Calculated properties

AlN (#186), ordered Sc-for-Al substitution (1 per 2 Al sites), wurtzite-type, uncharged AlScN₂ cell in space group P3m1 with full (0001) monolayers of Sc, [0001] tensile loading with all other stresses relaxed to zero by r2SCAN meta-GGA => separation of the scandium–nitrogen neighbours most extended by the load at 12.5% applied tensile strain 2.327 Å, separation of the scandium–nitrogen neighbours most extended by the load at 15% applied tensile strain 2.397 Å, separation of the scandium–nitrogen neighbours most extended by the load at 17.5% applied tensile strain 2.487 Å, separation of the scandium–nitrogen neighbours most extended by the load at 20% applied tensile strain 2.607 Å, separation of the scandium–nitrogen neighbours most extended by the load at 22.5% applied tensile strain 2.735 Å